LiICl2 (space group P63/mmc) was studied in PBEsol, where its volume per atom equals 26 Å3/atom.